With transition-state theory on r2SCAN+rVV10, we obtain for the reaction OH* + PhPO3H2 → C6H6O3P* + H2O (PhPO3H2 = phenylphosphonic acid) on methylated a-SiO2 (SiOCH model) with 2.8 Si-CH3 and 1.4 OH per nm² (in-plane cell area 1.45 nm², pressure of the gas 10 Pa) (remark: this method missed its lab check on sticking probabilities; one patch of a glass that a learned potential made; the slab may have a lower form) a log10 of the net rate per site in s⁻¹, ignoring competing reactions (150 °C) of -9.0, a log10 of the net rate per site in s⁻¹, ignoring competing reactions (250 °C) of -6.8, a log10 of the net rate per site in s⁻¹, ignoring competing reactions (350 °C) of -6.1 and a log10 of the net rate per site in s⁻¹, ignoring competing reactions (450 °C) of -5.5.